Simulation summary

According to HSE06 hybrid DFT, the vacancy–Ga complex (V_As–Ga_As) in zinc blende gallium arsenide in F-43m (charge 0, spin 1/2, about C1 symmetry, nucleus: As with 4 Ga at 2.40 to 2.51 Å, 3.8 Å from the atom with the most spin) has a ⁷⁵As NQCC of -34.6 MHz, an EFG asymmetry parameter η of 0.88, a spin density integrated over the atom's Voronoi cell of 0.057 electrons, a s contribution to the site's PAW-sphere spin magnetisation of 0.004 electrons, a l = 1 component of the spin population in the atom's PAW sphere of 0.027 electrons and a d-orbital spin population in the atom's PAW sphere of 0.001 electrons.